[ωB97M(2)//PBE0-D3(BJ)] gas-phase reaction BiH2(NMe2) → BiH + HNMe2 (remark: not checked against measurements; the products need a change of spin): enthalpy of activation, ΔH‡, at T = 298 K for one step = 134.7 kJ/mol
[CCSD(T)//PBE0-D3(BJ)] gas-phase reaction Si2H6 + NH3 → SiH3(NH2) + SiH4 (remark: not checked against measurements; the barrier from the reactants' complex may be much higher): HTS − ΣH(separated reactants) at 298 K, one step = 167.0 kJ/mol